Computed values

isolated Sb atom in bulk Cu subjected to +1 GPa at 250 °C / PBEsol energies in the five-frequency model (remark: positive pressure is hydrostatic tension) / solute diffusion activation energy 1.67 eV